{"compound": "Th₂SbN₂", "space_group": "I4/mmm", "system": "under biaxial strain of -3% in the (001) plane", "method": "CHGNet 0.3.0 (machine-learned potential)", "energy relative to the unstrained cell [meV/atom]": 16.79, "mean in-plane stress, positive in tension [GPa]": -3.975}
{"compound": "HfZrN2", "space_group": "P-6m2", "system": "-3% uniaxial strain along [0001], other dimensions held", "method": "DFT-r2SCAN", "density of states within about 0.4 eV of the Fermi level [states/eV per atom]": 0.217, "uniaxial stress, positive in tension [GPa]": -18.67}
{"compound": "Ti₂ZrMoSi₄", "space_group": "Pmm2", "method": "r2SCAN+rVV10", "density of states within about 0.2 eV of the Fermi level [states/eV per atom]": 0.576}
{"compound": "C15 ScCo₂", "method": "DFT-PBEsol", "remark": "doubtful", "net magnetic moment [μB/atom]": 0.45}
{"compound": "ordered Ga₀.₅Al₀.₅P", "space_group": "R3m", "method": "DFT-PBE", "remark": "doubtful: it includes the strain energy of another functional's geometry", "formation energy [eV/atom]": -0.33}
{"compound": "ScSb₅O₁₂", "space_group": "R-3m", "method": "DFT-PBE", "remark": "doubtful: it includes the strain energy of another functional's geometry", "formation energy [eV/atom]": -1.32}
{"compound": "trigonal tellurium", "system": "under biaxial strain of -1% in the (0001) plane", "method": "r2SCAN+D4", "energy relative to the unstrained cell [meV/atom]": 0.606, "mean in-plane stress, positive in tension [GPa]": -0.259}
{"compound": "zirconium disulfide", "system": "freestanding sheet", "method": "HSEsol", "ionization energy [eV]": 7.05}
{"compound": "LaZn₃Si₂", "space_group": "P6/mmm", "method": "PET-OMAD-S (machine-learned potential)", "lowest optical phonon at the zone centre (negative if imaginary) [cm⁻¹]": 67.92}
{"compound": "GeBi₄Te₇", "space_group": "P-3m1", "system": "biaxially strained by +3% in the (0001) plane, cell otherwise fixed", "method": "rev-vdW-DF2", "energy relative to the unstrained cell [meV/atom]": 15.30, "mean in-plane stress, positive in tension [GPa]": 2.299}
{"compound": "ordered Sn₀.₅Si₁.₅GeC", "space_group": "P3m1", "system": "under biaxial strain of +1% in the (0001) plane", "method": "DFT (LDA)", "lattice constant a [Å]": 3.603, "lattice constant c [Å]": 23.84, "density [g/cm³]": 4.613, "mean distance to the nearest neighbour [Å]": 2.070, "shortest distance from Ge to its first shell of neighbours [Å]": 2.286, "longest distance from Ge to its first shell of neighbours [Å]": 2.383}
{"compound": "In3AlN3As", "space_group": "Pm", "method": "PET-OMat-S (machine-learned potential)", "formation energy [eV/atom]": -0.10}
{"compound": "Co₃Al", "space_group": "P-3m1", "system": "ε_[11-20] = -2%, uniaxial", "method": "DFT-PBE", "computed band gap [eV]": 0.00}
{"compound": "normal spinel magnesium gallate", "system": "under biaxial strain of +1.5% in the (001) plane", "method": "revPBE", "computed smallest direct gap [eV]": 2.799}
{"compound": "SnCd₃Se₃Te", "space_group": "P4mm", "method": "rev-vdW-DF2", "density of states within about 0.2 eV of the Fermi level [states/eV per atom]": 0.194}
{"compound": "ordered AlTa₀.₅Nb₀.₅O₄", "space_group": "C2", "method": "DFT-r2SCAN", "mean distance from the Al site to its 8 nearest neighbours [Å]": 2.187}
{"compound": "ordered LaGa₀.₅Al₀.₅Se₃", "space_group": "C2/m", "method": "MACE-MPA-0 (machine-learned potential)", "remark": "doubtful: it relaxed to a cell whose proportions differ from the given one's by over 8%", "volume [Å³/atom]": 25.5}
{"compound": "Pt₃Cu₃Al₂", "space_group": "R-3m", "method": "EAM (force field)", "remark": "doubtful: it relaxed to a cell whose proportions differ from the given one's by over 8%", "volume [Å³/atom]": 13.6}
{"compound": "rutile hafnia", "system": "under biaxial strain of +2% in the (001) plane", "method": "HSE06@PBE", "computed band gap [eV]": 5.61, "experiment": "unstrained HfO2 (phase not stated): band gap 5.65 eV (indirect)"}
{"compound": "Ba2SnRuO6", "space_group": "Fm-3m", "method": "SevenNet-l3i5 (machine-learned potential)", "remark": "without LO-TO splitting", "highest zone-center phonon frequency [cm-1]": 699}
{"compound": "LaScB₂O₆", "space_group": "R-3", "system": "ε_[11-20] = +0.75%, uniaxial", "method": "DFT-r2SCAN", "remark": "doubtful", "hole mass (harmonic mean over directions) [m_e]": 1.902}
{"compound": "ordered Sn₀.₅Ge₀.₅O₂", "space_group": "I4₁/a", "method": "GW (G0W0@PBE)", "computed band gap [eV]": 2.41}
{"compound": "SrNi₂As₂", "space_group": "I4/mmm", "method": "DFT-PBE", "formation energy [eV/atom]": -0.67}
{"compound": "Sc₃GaN", "space_group": "Pm-3m", "method": "MACE-MPA-0 (machine-learned potential)", "shear modulus (Hill average) [GPa]": 89.53, "Young's modulus (Hill average) [GPa]": 213.2, "elastic constant C11 [GPa]": 214.2, "elastic constant C12 [GPa]": 65.11, "elastic constant C44 [GPa]": 101.2, "Poisson's ratio (Hill average)": 0.191}